Ca₂Cu₆As₅ [I4/mmm, No. 139] | r2SCAN meta-GGA | calculated density 6.25 g/cm³ | decomposition energy ΔEd (compound minus competing phases) 23 meV atom⁻¹ | atomization energy per atom 3.65 eV atom⁻¹ | electronic DOS g(EF) 0.22 per eV per atom